First-principles data

Formula; Symmetry; System; Method; Remark; Result
hexagonal O6TiY3; P-62m, No. 189; under biaxial strain of +2% in the (0001) plane, other dimensions fixed; r2SCAN; doubtful; strain energy 8.737 meV per atom
rhombohedral MoS2; -; +0.75% (0001) biaxial strain; GFN1-xTB (tight binding); doubtful: it relaxed to a cell whose proportions differ from the given one's by over 8%; "strain energy 1.186 meV per atom; average in-plane stress (tensile positive) 1.395 GPa"
orthorhombic GeO4Ti; Cmmm, No. 65; +2% (100) biaxial strain; PBE+U; -; "strain energy 12.91 meV per atom; average in-plane stress (tensile positive) 9.388 GPa"
Sn2GeSe3; P-3m1; +1.5% shear strain between [11-20] and [0001]; PET-MAD-S 1.6 (machine-learned potential); -; "strain energy 0.833 meV per atom; shearing stress (τ) 0.672 GPa"
rhombohedral Sb; -; -2% (0001) biaxial strain; CHGNet 0.3.0 (machine-learned potential); -; "strain energy 1.329 meV per atom; average in-plane stress (tensile positive) -0.608 GPa"
rutile F2Mg; P42/mnm, No. 136; -1% (001) biaxial strain; PBE; -; "strain energy 1.638 meV per atom; average in-plane stress (tensile positive) -1.823 GPa"
hexagonal MoS2Se2W; P-6m2, No. 187; +3.6% (0001) biaxial strain; MACE-MPA-0+D3(BJ) (machine-learned potential); -; "strain energy 39.14 meV per atom; average in-plane stress (tensile positive) 8.294 GPa"
alpha-P2W; -; -1% (100) biaxial strain; PET-OMat-S (machine-learned potential); -; "strain energy 2.951 meV per atom; average in-plane stress (tensile positive) -3.247 GPa"
L1₂-ordered AgPt3; -; [001] axis strained uniaxially by -4.5%; EAM (force field); -; "strain energy 12.61 meV per atom; σ (uniaxial, tension positive) -5.527 GPa"
trigonal As5Ga5InSb; P3m1, No. 156; under biaxial strain of +2.4% in the (0001) plane, other dimensions fixed; LDA; -; "strain energy 12.51 meV per atom; average in-plane stress (tensile positive) 3.448 GPa"
columbite O2Ti; -; [001] axis strained uniaxially by -1.5%; r2SCAN; -; "strain energy 2.033 meV per atom; σ (uniaxial, tension positive) -4.220 GPa"
bct In; -; under biaxial strain of +3% in the (001) plane, other dimensions fixed; PET-OMAD-S (machine-learned potential); doubtful; "strain energy 10.96 meV per atom; average in-plane stress (tensile positive) 2.167 GPa"